Computed values

According to DFT-PBE, the (001) surface of Ta2HfSi6 (C222) (19.9 Å film) has an electron work function of 4.26 eV.
At the DFT-r2SCAN level, a P-for-S substitution in a sheet of InS (doped with 5.56% phosphorus) shows a total spin magnetic moment of the cell of 1 μ_B and a largest atomic spin magnetic moment of 0.269 μ_B.
At the DFT-PBEsol level, hexagonal Sn₃Rb (P6₃/mmc) shows a cell volume per atom of 33.4 A^3/atom.
According to GFN1-xTB (tight binding), rhombohedral MoTiS₄ (R3m) (remark: doubtful: it relaxed to a cell whose proportions differ from the given one's by over 8%) has a DOS within ~0.4 eV of EF of 0.510 states/eV per atom.
At the SevenNet-0 (machine-learned potential) level, a P-for-O substitution in rutile IrO₂ (1 out of 16) shows a substitution energy E_sub of 3.40 eV.
At the DFT-PBEsol level, a C-for-N substitution (next to 2 Nb and 4 Ti) in monoclinic NbTi₄N₅ (C2/m) (1 out of 15) shows a substitution energy E_sub of 1.59 eV.
At the PBEsol+D3 level, a S-for-As substitution in trigonal GaInNAs (P3m1) (doped with 25% sulfur) shows a DOS within ~0.4 eV of EF of 0.257 states/eV per atom.
According to DFT-PBEsol, a (100)-oriented surface of orthorhombic TiZrSi₂ (Pmn2₁) (slab thickness = 7.5 Å) has an electron work function of 3.79 eV.
At the rev-vdW-DF2 level, a (010)-oriented surface of orthorhombic Nb₂TaC₃ (Immm) (slab thickness = 6.7 Å) shows a DOS within ~0.2 eV of EF of 0.410 states/eV per atom.
At the DFT-PBEsol level, a neutral Tl monovacancy in tetragonal AlTlF₄ (I4/mcm) (supercell of 24 atoms) shows a mean outward displacement of first-shell atoms from the defect site of 0.261 Å and a largest displacement of a host atom of 0.393 Å.
At the DFT-PBEsol level, a neutral Sn-on-Ge antisite in Si2GeSn (P3m1) (36-atom cell, from the pure elements) shows an energy of formation of 0.10 eV.
According to DFT (LDA), a (010)-oriented surface of orthorhombic NbHfO₄ (Pmmn) (slab thickness = 5.4 Å) has an electron work function of 3.68 eV.